Calculations on B3CsO7Si (space group Pna21) with DFT-r2SCAN yield a second-order elastic constant C44 of 34.6 GPa, a second-order elastic constant C55 of 8.5 GPa and a second-order elastic constant C66 of 24.5 GPa.